Relaxed structures from a DFT study of a Si vacancy near the interface of Si3N4 on Si(111)

They can include metastable forms and reference structures, such as a clean host or a free molecule. Learned potentials proposed many of the starting structures, and made any amorphous part.

A periodic cell (H25N83Si171, charge +2), relaxed in r2SCAN:
279
Lattice="11.5491 0 0 0 13.3358 0 -0.9832 0.6514 26.3475" pbc="T T T"
Si 1.606 3.402 0.491
Si 7.419 6.513 0.455
Si 11.13 6.69 0.476
Si 3.609 6.94 0.576
Si 11.22 0.323 0.733
Si 5.27 3.612 0.7
Si 1.788 10.191 0.671
Si 5.687 10.223 0.723
Si 3.489 0.199 0.769
Si 9.32 10.251 0.931
Si 9.344 3.392 0.997
Si 7.487 0.2 1.153
Si 1.636 5.702 1.186
Si 11.314 9.011 1.267
Si 7.473 8.867 1.391
Si 5.436 5.771 1.534
Si 3.687 9.118 1.476
Si 1.573 12.409 1.497
Si 3.48 2.397 1.571
Si 7.256 2.494 1.613
Si 9.31 5.669 1.603
Si 5.463 12.423 1.555
Si 11.324 2.423 1.723
Si 9.43 12.436 1.808
Si 1.667 5.714 3.679
Si 11.321 9.037 3.726
Si 7.446 9.006 3.797
Si 3.635 9.093 3.844
Si 3.555 2.412 3.92
Si 5.508 5.768 3.904
Si 1.632 12.421 3.875
Si 5.483 12.438 3.901
Si 7.381 2.443 3.958
Si 11.307 2.404 4.037
Si 9.337 5.726 3.953
Si 9.424 12.416 4.091
Si 1.691 7.932 4.54
Si 3.563 4.639 4.647
Si 9.393 7.971 4.621
Si 7.419 11.273 4.609
Si 5.479 1.313 4.728
Si 11.312 4.651 4.668
Si 5.521 7.98 4.685
Si 11.331 11.235 4.695
Si 3.572 11.319 4.657
Si 1.673 1.28 4.76
Si 9.329 1.331 4.76
Si 7.399 4.638 4.761
Si 1.695 7.942 6.934
Si -0.259 4.639 7.041
Si 3.587 4.624 7.042
Si 5.512 7.989 7.04
Si 9.373 7.968 6.984
Si -0.232 11.299 7.037
Si 7.415 11.308 6.987
Si 3.595 11.352 7.021
Si 1.684 1.305 7.112
Si 5.511 1.321 7.086
Si 9.342 1.313 7.113
Si 7.412 4.626 7.126
Si 1.697 10.179 7.723
Si 9.352 10.201 7.72
Si 3.6 6.838 7.805
Si -0.24 6.864 7.758
Si 7.432 6.872 7.799
Si 5.499 10.223 7.815
Si -0.257 0.208 7.857
Si 3.616 0.227 7.911
Si 1.656 3.537 7.866
Si 9.36 3.523 7.899
Si 7.409 13.519 7.88
Si 5.485 3.511 7.955
Si 1.705 10.196 10.042
Si 9.357 10.209 10.043
Si -0.244 6.865 10.102
Si 7.422 6.869 10.141
Si 1.651 3.568 10.246
Si 3.625 6.809 10.172
Si 5.5 10.225 10.18
Si -0.235 13.58 10.234
Si 3.634 0.271 10.293
Si 9.344 3.51 10.285
Si 7.42 13.524 10.278
Si 5.523 3.508 10.389
Si -0.244 9.116 10.722
Si 3.57 9.046 10.843
Si 9.356 5.779 10.883
Si 7.451 9.099 10.855
Si 1.719 12.413 10.868
Si 9.388 12.395 10.887
Si 1.659 5.805 10.999
Si -0.253 2.474 11.148
Si 5.56 5.757 11.092
Si 5.495 12.409 11.127
Si 7.459 2.368 11.221
Si 3.52 2.498 11.215
N 3.225 2.65 13.034
Si -0.215 9.13 13.006
Si 9.338 5.865 13.199
Si 7.385 9.045 13.172
Si 3.489 9.052 13.154
Si 9.425 12.331 13.202
Si 1.796 12.537 13.2
Si 1.756 5.798 13.38
Si 5.529 5.626 13.504
Si 1.906 1.623 13.639
Si -0.233 2.645 13.627
Si 5.438 12.287 13.562
Si 7.573 2.357 13.702
Si 3.529 4.257 13.913
Si 9.404 8.118 13.898
Si -0.11 11.326 13.903
Si 5.405 8.027 14.023
Si 1.561 8.061 14.102
Si 7.51 11.22 14.054
Si -0.278 5.101 14.228
Si 3.431 11.124 14.204
Si 9.646 1.019 14.33
Si 7.619 4.708 14.361
Si 5.753 1.026 14.58
H 2.294 1.447 15.376
H 7.672 11.042 15.529
N 3.484 3.744 15.551
N 9.708 8.266 15.613
N 5.402 8.673 15.628
N 0.198 11.22 15.63
N 1.066 8.427 15.82
N 3.032 10.461 15.827
N -0.558 5.888 15.852
N 9.924 13.564 15.888
H 9.387 9.145 16.011
N 4.793 1.095 16.073
N 8.048 4.876 16.059
Si 3.437 2.159 16.232
H 6.166 8.34 16.215
Si -0.41 7.638 16.344
Si 1.363 10.104 16.342
H 7.975 2.029 16.516
N 7.005 2.298 16.643
H -0.384 3.171 16.62
Si 4.335 9.569 16.635
Si 9.686 5.036 16.666
Si -0.477 12.399 16.691
N 10.195 3.381 16.821
Si 7.031 3.974 17.22
Si 3.916 4.348 17.174
N 7.107 13.013 17.248
Si 8.856 13.274 17.225
Si 5.985 1.131 17.416
N 5.517 4.561 17.416
H 3.214 7.655 17.493
H 8.226 7.855 17.549
H 1.892 5.457 17.63
H 3.551 12.4 17.584
N 5.26 10.567 17.671
N 9.772 11.88 17.702
N 0.772 13.078 17.692
N 3.197 2.772 17.788
N 3.667 8.514 17.789
N 2.846 5.455 17.975
N 1.002 10.419 18.03
Si 6.649 11.497 18.036
H 0.57 0.669 18.051
N 10.864 8.152 18.067
N 9.584 5.799 18.2
Si 9.628 2.733 18.299
N 9.348 1.058 18.41
Si 9.299 7.43 18.439
N 7.89 10.361 18.533
N 3.265 12.145 18.524
N 8.112 3.602 18.595
Si 1.6 11.943 18.721
N 5.117 1.424 18.992
H 10.075 5.351 18.967
Si 0.112 9.34 19.058
H 0.154 3.509 19.163
Si 4.494 11.144 19.191
Si 9.284 11.199 19.169
Si 4.451 8.365 19.296
Si 3.717 2.527 19.403
N -0.627 2.922 19.426
N 6.146 8.114 19.354
H 7.314 1.043 19.519
N 5.918 12.082 19.462
Si 3.04 5.554 19.695
Si 7.361 9.253 19.683
Si 8.678 0.665 19.942
H 1.73 1.421 19.955
N 8.487 7.773 20.015
N 10.369 10.141 20.029
Si 7.758 4.177 20.15
N 3.702 7.089 20.096
N 4.031 4.133 20.199
N 6.567 5.413 20.241
Si 5.583 13.583 20.171
N 4.157 9.799 20.265
N 8.616 12.329 20.315
N 1.214 8.997 20.356
N 1.522 11.965 20.449
N 2.426 1.965 20.459
N 1.511 6.1 20.509
Si 6.825 7.007 20.465
Si 2.217 7.668 20.823
H 9.079 7.877 20.848
N 9.251 4.527 20.916
Si 10.358 3.167 21.015
N 9.146 1.828 21.133
N 6.742 3.236 21.203
Si 5.469 4.407 21.189
N 7.211 9.938 21.216
N 4.383 12.927 21.257
Si 1.375 10.482 21.381
N 6.565 0.659 21.558
Si 2.782 12.495 21.632
Si 7.759 11.544 21.728
N 0.329 3.912 21.77
Si 10.23 10.092 21.807
Si 0.655 5.572 21.891
Si 7.591 1.974 21.967
Si 3.787 9.632 22.041
N 6.523 7.353 22.132
Si 2.064 1.964 22.194
N 2.758 10.919 22.342
N 2.761 8.23 22.366
Si 9.407 5.045 22.51
N 10.699 6.204 22.515
N 0.168 10.428 22.53
Si 6.616 8.973 22.554
N 9.139 11.167 22.61
Si 5.497 13.134 22.573
N 5.159 4.991 22.835
N 9.614 8.694 22.767
N 2.425 13.68 22.75
N 6.548 11.898 23.013
H 2.607 5.481 23.072
N 5.095 9.553 23.073
N 0.593 1.924 23.181
N 3.323 2.701 23.223
N 8.037 5.505 23.314
N 1.688 5.881 23.264
N 9.94 3.608 23.372
Si 6.437 6.11 23.381
Si 0.094 3.531 23.482
N 7.801 1.914 23.659
Si 10.488 7.47 23.658
Si 1.986 7.537 23.774
Si 8.919 9.923 23.808
Si 3.292 1.083 24.018
Si 4.374 3.862 23.988
N 4.959 13.917 24
N 0.436 8.2 24.131
N 7.3 9.534 24.088
Si 5.957 10.659 24.082
Si 0.214 9.941 24.193
Si 6.348 1.541 24.559
Si 9.117 2.675 24.579
Si 0.58 1.714 24.893
N 5.591 3.002 24.855
N 10.192 10.169 24.915
Si 8.342 5.707 24.999
H 3.921 7.943 24.976
H 2.067 11.159 24.997
N 6.715 6.451 25.147
N 9.675 6.875 25.132
N 0.621 3.498 25.156
H 6.267 3.679 25.207
N 2.964 7.665 25.177
H 4.949 12.265 25.221
N 10.343 1.475 25.347
H 3.315 5.55 25.319
N 1.155 10.826 25.282
H 10.155 11.101 25.314
N 2.162 1.005 25.375
N 3.857 4.696 25.382
N 5.061 11.262 25.381
N 8.542 4.042 25.591
H 7.663 13.346 25.603
H 8.149 11.294 25.84
N 7.061 0.783 25.863

A periodic cell (H25N83Si171, net moment 2 μB), relaxed in r2SCAN:
279
Lattice="11.5491 0 0 0 13.3358 0 -0.9832 0.6514 26.3475" pbc="T T T"
Si 1.593 3.388 0.495
Si 7.408 6.505 0.45
Si 11.12 6.687 0.476
Si 3.596 6.923 0.574
Si 11.205 0.311 0.731
Si 5.255 3.603 0.705
Si 1.777 10.179 0.659
Si 5.677 10.209 0.714
Si 3.477 0.187 0.777
Si 9.303 10.236 0.931
Si 9.319 3.387 1.004
Si 7.48 0.187 1.152
Si 1.624 5.687 1.185
Si 11.303 8.999 1.267
Si 7.462 8.851 1.397
Si 5.432 5.763 1.537
Si 3.68 9.098 1.462
Si 1.56 12.394 1.498
Si 3.47 2.386 1.578
Si 7.24 2.48 1.62
Si 9.297 5.667 1.607
Si 5.457 12.409 1.554
Si 11.307 2.413 1.719
Si 9.421 12.418 1.809
Si 1.626 5.675 3.66
Si 11.288 8.997 3.718
Si 3.605 9.036 3.813
Si 7.414 8.972 3.797
Si 3.521 2.379 3.916
Si 5.473 5.738 3.896
Si 9.282 5.703 3.944
Si 1.594 12.377 3.862
Si 5.453 12.401 3.893
Si 7.347 2.414 3.953
Si 11.259 2.373 4.022
Si 9.391 12.379 4.088
Si 1.663 7.885 4.528
Si 3.532 4.612 4.63
Si 11.261 4.627 4.633
Si 9.366 7.94 4.631
Si 7.393 11.235 4.611
Si 3.545 11.253 4.601
Si 1.634 1.241 4.725
Si 5.456 1.28 4.716
Si 5.498 7.945 4.686
Si 11.302 11.19 4.687
Si 9.295 1.293 4.757
Si 7.357 4.604 4.763
Si 1.655 7.874 6.916
Si 3.556 11.241 6.936
Si 3.534 4.576 7.009
Si 11.201 4.602 6.984
Si 5.479 7.933 7.037
Si 9.328 7.916 6.994
Si 11.277 11.241 7.023
Si 7.376 11.258 6.984
Si 1.625 1.249 7.057
Si 5.468 1.268 7.06
Si 9.293 1.262 7.102
Si 7.338 4.568 7.123
Si 1.663 10.105 7.695
Si 9.318 10.149 7.726
Si 3.568 13.44 7.742
Si 1.573 3.505 7.755
Si -0.273 6.808 7.753
Si 3.571 6.782 7.798
Si 7.394 6.81 7.817
Si 5.467 10.165 7.806
Si 11.252 13.485 7.832
Si 9.295 3.476 7.878
Si 7.369 13.47 7.876
Si 5.413 3.452 7.959
Si 1.656 10.101 10.011
Si 9.312 10.147 10.05
Si 1.492 3.519 10.089
Si -0.275 6.783 10.1
Si 3.554 13.408 10.055
Si 3.595 6.737 10.165
Si 7.364 6.787 10.166
Si 5.457 10.168 10.17
Si -0.279 13.516 10.199
Si 9.24 3.446 10.255
Si 7.359 13.461 10.268
Si 5.349 3.389 10.393
Si -0.281 9.036 10.715
Si 3.539 8.976 10.837
Si 1.666 12.302 10.829
Si 3.258 2.233 10.871
Si 9.323 5.709 10.879
Si 7.407 9.034 10.861
Si 9.349 12.346 10.881
Si 1.646 5.708 10.978
Si -0.35 2.426 11.084
Si 5.501 5.648 11.122
Si 5.415 12.362 11.09
Si 7.35 2.321 11.191
Si 2.36 1.682 13.039
Si -0.178 9.108 13
Si 9.414 5.836 13.192
Si 3.515 9.024 13.152
Si 7.402 9.088 13.184
Si 9.431 12.339 13.198
Si 1.841 12.568 13.152
Si 1.871 5.665 13.355
Si 0.004 2.563 13.506
Si 5.366 12.412 13.527
Si 7.517 2.337 13.639
Si 5.606 5.624 13.554
N 3.836 2.362 13.809
Si 9.428 8.104 13.874
Si -0.077 11.342 13.867
Si 5.444 8.031 14.027
Si 7.445 11.308 14.005
Si 3.746 4.178 14.132
Si 1.608 7.995 14.078
Si -0.186 5.035 14.191
Si 3.44 11.114 14.16
Si 9.704 1.062 14.28
Si 7.696 4.678 14.331
Si 5.198 1.349 14.375
H 7.6 11.104 15.479
N 9.727 8.238 15.597
N 5.393 8.649 15.646
N 0.193 11.223 15.604
H 7.093 2.159 15.787
N 3.448 3.941 15.776
N -0.506 5.873 15.809
N 1.089 8.418 15.791
N 3.041 10.458 15.806
H 2.102 1.558 15.896
N 9.926 13.597 15.854
N 8.102 4.836 16.04
H 9.421 9.126 15.986
N 4.754 1.244 16.109
H 6.134 8.291 16.247
Si 3.322 2.271 16.332
Si -0.379 7.617 16.313
Si 1.367 10.112 16.309
Si 9.738 5.024 16.623
Si 4.33 9.57 16.636
H -0.296 3.195 16.655
Si -0.505 12.417 16.655
N 7.14 2.276 16.799
N 10.274 3.393 16.82
Si 8.819 13.359 17.181
Si 7.1 3.965 17.259
Si 4.007 4.423 17.331
N 7.082 13.027 17.259
Si 5.957 1.163 17.39
N 5.623 4.637 17.506
H 3.231 7.65 17.529
H 8.224 7.865 17.532
H 3.557 12.44 17.588
H 1.987 5.46 17.714
N 5.258 10.573 17.675
N 9.732 11.915 17.654
N 0.747 13.056 17.683
N 3.671 8.523 17.812
H 0.662 0.695 17.943
N 3.237 2.888 17.93
N -0.668 8.16 18.048
N 1.016 10.422 18.011
Si 6.648 11.516 18.029
N 2.925 5.556 18.087
N 9.618 5.814 18.152
Si 9.648 2.733 18.265
N 9.398 1.061 18.415
Si 9.314 7.438 18.401
N 7.888 10.371 18.523
N 3.266 12.164 18.521
N 8.175 3.629 18.634
Si 1.598 11.957 18.701
H 10.165 5.389 18.893
N 5.147 1.446 19.03
Si 0.121 9.354 19.036
H 0.166 3.549 19.132
Si 9.285 11.227 19.127
Si 4.493 11.157 19.18
Si 4.457 8.382 19.317
N -0.591 2.936 19.406
N 6.153 8.123 19.365
H 7.354 1.077 19.545
Si 3.762 2.554 19.477
N 5.922 12.078 19.479
Si 7.372 9.264 19.672
Si 3.081 5.586 19.789
Si 8.721 0.678 19.93
H 1.638 1.724 19.933
N 8.503 7.782 19.993
N 10.374 10.165 20.004
Si 7.797 4.189 20.171
N 3.729 7.132 20.179
Si 5.608 13.591 20.173
N 4.066 4.161 20.295
N 6.61 5.423 20.29
N 4.159 9.822 20.275
N 8.628 12.34 20.3
N 1.213 9.017 20.355
N 1.533 11.979 20.44
N 2.439 1.971 20.51
Si 6.849 7.021 20.467
N 1.53 6.124 20.562
Si 2.216 7.701 20.848
H 9.107 7.884 20.817
N 9.287 4.536 20.94
Si 10.388 3.18 20.982
N 9.193 1.831 21.146
N 6.784 3.243 21.233
Si 5.516 4.417 21.23
N 7.22 9.949 21.21
N 4.394 12.971 21.269
Si 1.382 10.506 21.372
N 6.601 0.651 21.571
Si 2.79 12.521 21.618
Si 7.758 11.568 21.704
N 0.333 3.924 21.791
Si 10.231 10.117 21.782
Si 0.663 5.586 21.924
Si 7.631 1.967 21.969
Si 3.785 9.657 22.044
N 6.545 7.367 22.139
Si 2.074 1.953 22.219
N 2.762 10.947 22.342
N 2.737 8.271 22.395
Si 9.427 5.046 22.532
N 10.706 6.219 22.534
Si 6.622 8.989 22.544
N 0.167 10.449 22.519
N 9.137 11.187 22.595
Si 5.509 13.147 22.577
N 9.621 8.715 22.76
N 2.435 13.673 22.779
N 5.186 5 22.87
N 6.547 11.898 23.012
H 2.603 5.492 23.127
N 5.096 9.554 23.072
N 0.595 1.918 23.192
N 3.333 2.697 23.253
N 8.05 5.515 23.324
N 1.683 5.894 23.307
N 9.951 3.635 23.427
Si 6.455 6.127 23.385
Si 0.096 3.523 23.492
N 7.819 1.915 23.668
Si 10.482 7.491 23.66
Si 1.976 7.557 23.788
Si 8.919 9.945 23.789
Si 3.307 1.078 24.035
Si 4.39 3.863 24.002
N 4.975 13.921 24.014
N 0.426 8.222 24.144
N 7.305 9.544 24.082
Si 5.958 10.662 24.076
Si 0.204 9.962 24.178
Si 6.363 1.546 24.562
Si 9.119 2.683 24.595
Si 0.584 1.706 24.901
N 5.607 3.006 24.872
N 10.184 10.196 24.905
Si 8.343 5.713 25.006
H 3.909 7.975 24.988
H 2.051 11.193 24.988
N 9.67 6.887 25.136
N 0.633 3.485 25.167
H 6.29 3.683 25.21
N 6.717 6.462 25.15
N 2.961 7.666 25.186
H 4.956 12.262 25.226
H 3.315 5.548 25.322
N 1.146 10.841 25.274
H 10.146 11.127 25.305
N 2.162 0.993 25.387
N 10.343 1.471 25.355
N 3.854 4.693 25.392
N 5.061 11.258 25.38
N 8.521 4.046 25.605
H 7.669 13.346 25.606
H 8.124 11.276 25.842
N 7.072 0.784 25.868

A periodic cell (H25N83Si171, net moment 2 μB), relaxed in r2SCAN:
279
Lattice="11.5491 0 0 0 13.3358 0 -0.9832 0.6514 26.3475" pbc="T T T"
Si 1.603 3.387 0.488
Si 7.417 6.506 0.452
Si 11.132 6.682 0.473
Si 3.608 6.932 0.573
Si 3.482 0.187 0.726
Si 11.21 0.312 0.713
Si 5.265 3.605 0.683
Si 1.78 10.183 0.671
Si 5.683 10.215 0.721
Si 9.312 10.236 0.933
Si 9.338 3.384 0.983
Si 7.471 0.185 1.133
Si 1.636 5.688 1.182
Si 11.309 8.997 1.277
Si 7.466 8.854 1.398
Si 5.432 5.759 1.53
Si 3.68 9.104 1.471
Si 1.566 12.404 1.481
Si 5.448 12.412 1.55
Si 3.48 2.379 1.554
Si 7.25 2.481 1.596
Si 9.311 5.661 1.595
Si 11.315 2.41 1.71
Si 9.418 12.427 1.793
Si 1.664 5.689 3.675
Si 11.317 9.011 3.735
Si 7.442 8.978 3.808
Si 3.63 9.057 3.833
Si 3.549 2.387 3.907
Si 7.375 2.423 3.941
Si 5.503 5.744 3.898
Si 9.343 5.709 3.94
Si 1.624 12.402 3.861
Si 5.472 12.413 3.895
Si 11.295 2.383 4.022
Si 9.414 12.395 4.077
Si 3.557 4.614 4.647
Si 1.687 7.901 4.551
Si 9.392 7.943 4.645
Si 7.411 11.249 4.608
Si 3.56 11.278 4.628
Si 5.474 1.291 4.72
Si 7.406 4.624 4.733
Si 11.311 4.627 4.666
Si 5.515 7.95 4.695
Si 11.322 11.214 4.687
Si 1.659 1.262 4.75
Si 9.318 1.308 4.751
Si 1.693 7.899 6.949
Si -0.257 4.602 7.041
Si 3.58 4.592 7.045
Si 9.379 7.927 7.018
Si -0.241 11.268 7.031
Si 3.581 11.285 6.978
Si 7.406 11.272 6.986
Si 1.664 1.277 7.101
Si 5.5 1.289 7.077
Si 9.326 1.284 7.101
Si 7.43 4.612 7.085
Si 5.508 7.947 7.052
Si 1.682 10.136 7.727
Si 9.347 10.167 7.727
Si -0.226 6.813 7.798
Si 3.598 6.797 7.837
Si 7.427 6.836 7.83
Si 5.487 10.182 7.811
Si 3.591 13.488 7.828
Si 1.651 3.505 7.893
Si 5.515 3.504 7.904
Si 9.353 3.496 7.887
Si -0.277 13.512 7.851
Si 7.397 13.486 7.876
Si 1.684 10.163 10.05
Si 9.348 10.165 10.053
Si -0.202 6.792 10.157
Si 3.626 6.763 10.217
Si 7.41 6.822 10.186
Si 5.484 10.186 10.174
Si -0.274 13.543 10.224
Si 3.604 13.495 10.174
Si 1.643 3.509 10.292
Si 5.553 3.498 10.312
Si 9.343 3.472 10.268
Si 7.385 13.478 10.27
Si -0.253 9.058 10.736
Si 3.594 2.376 10.909
Si 9.364 5.736 10.892
Si 3.555 9.012 10.857
Si 7.434 9.068 10.863
Si 1.673 12.382 10.871
Si 9.356 12.355 10.897
Si 1.711 5.722 11.118
Si 5.441 12.371 11.102
Si 7.444 2.338 11.187
Si -0.289 2.427 11.154
Si 5.546 5.705 11.17
Si -0.255 9.01 13.023
Si 9.38 5.832 13.206
Si 3.481 9.043 13.171
Si 7.373 9.145 13.182
Si 9.357 12.316 13.221
Si 1.62 12.402 13.197
Si 1.9 5.668 13.54
Si 5.272 12.495 13.511
Si -0.322 2.588 13.591
Si 5.623 5.713 13.628
Si 7.462 2.332 13.655
Si 9.349 8.077 13.895
Si -0.223 11.187 13.894
Si 5.441 8.089 14.022
Si 7.34 11.357 14.01
Si 1.531 1.246 14.073
Si 1.571 7.984 14.11
Si -0.224 5.057 14.23
Si 3.37 11.138 14.172
Si 9.547 1.036 14.308
Si 7.689 4.665 14.348
Si 5.275 1.433 14.453
N 4.049 2.738 14.677
Si 3.826 4.511 14.655
H 7.517 11.136 15.477
N 9.69 8.237 15.611
N 5.394 8.694 15.644
N 0.16 11.189 15.629
N 1.97 1.312 15.748
H 7.276 2.07 15.829
N -0.526 5.876 15.849
N 1.059 8.409 15.819
N 3.009 10.461 15.819
N 9.88 13.56 15.869
N 8.141 4.793 16.044
H 9.372 9.119 16.004
N 4.835 0.864 16.133
Si 3.475 1.962 16.173
H 6.139 8.341 16.242
Si -0.417 7.619 16.33
Si 1.348 10.086 16.327
H 1.484 0.75 16.454
Si 4.315 9.588 16.632
H -0.268 3.158 16.702
Si 9.752 4.998 16.666
Si -0.549 12.37 16.658
N 7.069 2.27 16.804
N 10.306 3.374 16.872
Si 4.058 4.559 17.084
Si 7.109 3.957 17.242
Si 8.825 13.319 17.219
N 7.125 12.99 17.295
Si 5.989 1.069 17.382
N 5.659 4.71 17.432
H 3.212 7.663 17.511
H 8.195 7.825 17.546
N 3.406 2.947 17.581
H 1.982 5.551 17.599
H 3.531 12.437 17.573
N 5.239 10.575 17.683
N 9.721 11.88 17.686
N 0.659 13.048 17.744
N 3.657 8.531 17.798
N 2.914 5.542 17.997
N 1.009 10.384 18.027
Si 6.638 11.498 18.04
N 10.845 8.155 18.061
H 0.258 0.503 18.247
N 9.61 5.793 18.191
Si 9.656 2.713 18.303
N 9.397 1.037 18.438
Si 9.288 7.416 18.419
N 7.87 10.357 18.54
N 3.228 12.164 18.505
N 8.171 3.61 18.632
Si 1.567 11.917 18.705
H 10.143 5.372 18.945
N 5.111 1.441 18.966
Si 0.095 9.334 19.05
H 0.203 3.429 19.202
Si 4.469 11.173 19.179
Si 9.263 11.207 19.156
Si 3.773 2.622 19.259
Si 4.44 8.396 19.301
N 6.132 8.128 19.368
H 7.327 1.07 19.526
N -0.607 2.885 19.465
N 5.897 12.096 19.463
Si 3.068 5.592 19.7
Si 7.354 9.256 19.686
Si 8.684 0.668 19.943
H 1.856 1.372 19.879
N 8.48 7.776 20.006
N 10.354 10.149 20.025
N 3.71 7.129 20.134
N 4.063 4.178 20.174
Si 7.793 4.189 20.161
Si 5.55 13.607 20.151
N 2.463 2.045 20.344
N 6.602 5.425 20.26
N 4.135 9.831 20.269
N 8.602 12.33 20.322
N 1.189 9.001 20.368
N 1.5 11.958 20.435
N 1.525 6.116 20.522
Si 6.824 7.02 20.465
Si 2.213 7.69 20.833
H 9.079 7.876 20.833
N 9.283 4.528 20.932
Si 10.365 3.148 21.034
N 9.145 1.817 21.157
N 6.761 3.253 21.209
Si 5.487 4.417 21.174
N 7.202 9.943 21.221
N 4.365 12.915 21.237
Si 1.357 10.489 21.382
N 6.53 0.68 21.548
Si 2.758 12.511 21.599
Si 7.751 11.55 21.721
N 0.377 3.911 21.786
Si 10.217 10.096 21.799
Si 0.679 5.581 21.901
Si 7.581 1.972 21.958
Si 3.771 9.669 22.037
Si 2.045 2.047 22.102
N 6.517 7.365 22.137
N 2.744 8.269 22.377
N 2.734 10.951 22.35
Si 9.418 5.051 22.515
N -0.831 6.199 22.531
N 0.151 10.438 22.532
Si 5.474 13.136 22.547
Si 6.597 8.985 22.551
N 9.126 11.165 22.612
N 2.399 13.749 22.654
N 5.166 5.002 22.827
N 9.61 8.692 22.768
N 6.54 11.915 23.008
H 2.63 5.517 23.08
N 5.08 9.575 23.069
N 0.58 1.928 23.159
N 3.298 2.744 23.188
N 8.045 5.519 23.311
N 1.706 5.903 23.276
N 9.944 3.61 23.37
Si 6.441 6.117 23.372
Si 0.097 3.532 23.487
N 7.785 1.913 23.655
Si 10.49 7.473 23.659
Si 1.986 7.56 23.777
Si 8.908 9.92 23.803
Si 3.257 1.115 23.948
Si 4.366 3.878 23.965
N 4.918 13.926 23.965
N 0.431 8.209 24.139
N 7.286 9.542 24.087
Si 5.951 10.676 24.076
Si 0.198 9.948 24.191
Si 6.319 1.533 24.535
Si 9.108 2.67 24.562
N 5.569 2.997 24.837
Si 0.567 1.699 24.862
N 10.177 10.168 24.916
Si 8.34 5.708 24.996
H 3.917 7.982 24.981
H 2.048 11.171 24.992
N 6.714 6.451 25.144
N 9.675 6.875 25.131
N 0.62 3.484 25.155
H 6.252 3.668 25.187
N 2.967 7.679 25.178
H 4.919 12.267 25.22
N 2.15 0.989 25.328
N 10.331 1.466 25.328
H 3.322 5.564 25.31
N 1.14 10.831 25.281
H 10.135 11.096 25.32
N 3.855 4.705 25.369
N 5.058 11.268 25.383
N 8.536 4.038 25.578
H 7.627 13.324 25.575
N 7.016 0.752 25.837
H 8.138 11.27 25.842
